Simulation summary

hexagonal aluminum nitride AlN (space group P63mc), cleavage through a sheet of Si on Al sites in the (10-10) plane, wurtzite-type, 1 Si per 4 planar primitive cells (1.62 at./nm²), electrically neutral cell, fracture through the 1.79 Å gap between atomic planes, Al and N in the outermost layer of each face / r2SCAN (remark: not checked against measurements; may depend on the slab's thickness) / relaxed ΔW_sep per Si atom (bulk-to-surface E_seg, negative if embrittling): -2.83 eV / relative change in relaxed work of separation with respect to the pure crystal: -15.2 % / Griffith work of fracture after relaxation (both fracture surfaces together): 4.11 J/m2